First-principles data

With HSE06 on r2SCAN+rVV10 geometries, we obtain for Pca2₁ HfO2 with 6.25% Ca on cation sites, compensated by vacancies on 3.12% of O sites (lattice-matched to the polar phase's (001) plane under -2% biaxial strain, own minimum-energy orientation, cation disorder from a single Hf30Ca2O62 SQS) (remark: not checked against measurements) a calculated energy gap (counting any defect levels) of 5.19 eV.

Calculations on polar orthorhombic (Pca21) Hf0.5Zr0.5O2 with Al on 6.25% of the cation sites and Cl on 3.12% of the anion sites (stress-free, one quasi-random Hf15Zr15Al2O62Cl2 cell) with LDA (remark: not checked against measurements) yield a calculated energy gap (counting any defect levels) of 3.91 eV.

With HSE06 on r2SCAN+rVV10 geometries, we obtain for N-substituted o-Hf0.5Zr0.5O2 (Pca2₁, polar) with N on 3.12% of anion sites and compensating vacancies on 1.56% of O sites ((111)-oriented film at +2% epitaxial strain, biaxial, one Hf16Zr16O61N2 special quasirandom structure, uniform switching in which polar layers become spacers and vice versa) a calculated energy gap (at the transition state) of 4.42 eV.

Calculations on cubic zinc-blende GaN with 37.5% of the cations substituted by Zn and 12.5% by Mo (zero stress, one Ga24Zn18Mo6N48 special quasirandom structure (SQS)) with HSE06 on r2SCAN+rVV10 geometries (remark: this method missed its lab check) yield a calculated energy gap (counting any defect levels) of 1.04 eV.

With r2SCAN+rVV10, we obtain for perovskite BaTiO3 with 4 Na for Ba and 4 Nb for Ti in 8 formula units (one quasi-random cell, stress-free, space group Cc) (remark: not checked against measurements) a calculated energy gap of 2.19 eV.

With HSE06, we obtain for the tetragonal P42/nmc phase of HfO2 with Al (6.25% of cation sites) and Gd (6.25% of cation sites), charge-balanced by vacancies on 3.12% of the O sublattice (zero stress, one Hf28Al2Gd2O62 special quasirandom structure (SQS)) (remark: not checked against measurements; the tetragonal cell is distorted, and is tetragonal only on average; 4f levels left out) a calculated energy gap (counting any defect levels) of 5.93 eV.

Calculations on an AgInP2Se6 monolayer isostructural with monolayer CuInP2S6 (down-polarized, optimized from a polar initial structure) with r²SCAN (remark: not checked against measurements; it has no polar well) yield a calculated energy gap of 1.29 eV.

Calculations on monoclinic Hf0.5Zr0.5O2, space group P21/c, doped with barium (3.12% of cation sites) and containing 1.56% compensating oxygen vacancies (lattice-matched to the polar phase's (001) plane under +3% biaxial strain, own minimum-energy orientation, cation disorder from a single Zr16Hf15BaO63 SQS) with r²SCAN (remark: not checked against measurements) yield a calculated energy gap (counting any defect levels) of 4.28 eV.